Calculated properties

r²SCAN+rVV10 gives Y₄Hf₃Si₃O₁₈ (space group #8) (on the lattice of Y4Hf3Ti3O18) an average electron effective mass of 1.16 m0.

HSE06 gives Ga₂BN₃ (space group #44) (at 7.5 GPa) an average electron effective mass of 0.38 m0.